DFT results

the reaction SiClCH3* → CH3* + SiCl* on Si-terminated MnP-type RhSi(011) (axes b < a < c) by rev-vdW-DF2 → C-Si bond length in the transition state (breaking bond) 2.22 Å, magnitude of the imaginary vibrational wavenumber at the saddle point, slab kept rigid 237 cm^-1, transition-state net Bader charge of the adsorbate 0.16 e, ΔE_ZPE‡ for the forward reaction -0.05 eV
dissociation step cyclo[C(CH2CH3)(SiH3)CHCHCHCH]_ads → CpEt_ads + SiH3_ads on the NiSi2(111) slab terminated by Si by rev-vdW-DF2 → C-Si bond length in the transition state (breaking bond) 2.09 Å, magnitude of the imaginary vibrational wavenumber at the saddle point, slab kept rigid 119 cm^-1, transition-state net Bader charge of the adsorbate -0.11 e, ΔE_ZPE‡ for the forward reaction -0.04 eV